| formula | case | functional | lowest zone-centre optic mode frequency (negative when imaginary) [cm-1] |
|---|---|---|---|
| BiSbSeTe2 | sheet, +0.8% uniaxial strain in its plane, at right angles to a shortest lattice vector | GGA-PBE | 37.54 |